Calculations on AlSc2In3N6 (space group P3m1) with r2SCAN+rVV10 yield an E_form of -0.93 eV/atom.

Calculations on Ti3Al2 (space group R-3m) with r²SCAN yield an E_form of -0.37 eV/atom.